Calculated properties

BGaSb<sub>2</sub> (P-4m2), neutral interstitial antimony (Sb<sub>i</sub>), 32-atom cell by DFT-r2SCAN => largest host-atom relaxation distance 1.464 Å